First-principles data

GGA-PBEsol gives a zinc atom occupying a tin lattice site (ZnSn) in Sc4Au3Sn (space group No. 166) (1-in-4 replacement) a density of states within about 0.4 eV of the Fermi level of 0.853 states/eV per atom.

LDA predicts that a neutral phosphorus vacancy defect (VP) (site 1 of 3) in Y6P5As (space group No. 12) (36-atom supercell) has a density of states within about 0.4 eV of the Fermi level of 0.215 states/eV per atom.

r²SCAN predicts that Sn4AsTe2S (space group P2/m) has a density of states within about 0.4 eV of the Fermi level of 0.354 states/eV per atom.

GGA-PBEsol predicts that BaMg3La2 (space group No. 123) has a density of states within about 0.4 eV of the Fermi level of 1.005 states/eV per atom.

TM predicts that a neutral Al-on-Co antisite in Ti2Mn2Co2GaAl (space group P-4m2) (32-atom cell) has a density of states within about 0.4 eV of the Fermi level of 0.808 states/eV per atom, a spin polarisation near the Fermi level of -50.92 %, a net spin moment of the cell of 7.496 μB and a largest spin moment on one atom of 1.725 μB.

HSE06 predicts that Nb3V8Al (space group P3m1) has a density of states within about 0.4 eV of the Fermi level of 0.831 states/eV per atom.

r²SCAN gives a rhodium atom occupying an iridium lattice site (RhIr) in Ba2IrO6 (space group No. 186) (1-in-4 replacement) a density of states within about 0.4 eV of the Fermi level of 0.514 states/eV per atom, a spin polarisation near the Fermi level of -45.43 %, a net spin moment of the cell of 2.042 μB and a largest spin moment on one atom of 1.271 μB.

GGA-PBEsol gives VAu5 (space group P2/m) a density of states within about 0.4 eV of the Fermi level of 0.783 states/eV per atom, a spin polarisation near the Fermi level of 45.69 %, a shear modulus (Hill average) of 35.37 GPa, a Young's modulus (Hill average) of 99.06 GPa, a largest spin moment on one atom of 2.239 μB and a Poisson's ratio (Hill average) of 0.400.

BEEF-vdW gives TaNb5Co4Cu2 (space group I4/mmm) a density of states within about 0.4 eV of the Fermi level of 1.053 states/eV per atom.

optPBE-vdW predicts that Cr3Si-type V3Ge has a density of states within about 0.4 eV of the Fermi level of 1.305 states/eV per atom.

r²SCAN+rVV10 predicts that Mg4RhGa (space group I4/mcm) has a density of states within about 0.4 eV of the Fermi level of 0.354 states/eV per atom.

r²SCAN gives Ba2SrCaBi2 (space group P-4m2) a density of states within about 0.4 eV of the Fermi level of 1.079 states/eV per atom, a shear modulus (Hill average) of 13.36 GPa, a Young's modulus (Hill average) of 34.04 GPa, an energy of mixing from BaCaBi and BaSrBi in the P4/nmm structure of 7.271 meV/atom, a Poisson's ratio (Hill average) of 0.274 and a longitudinal speed of sound in a polycrystal of 2.793 km/s.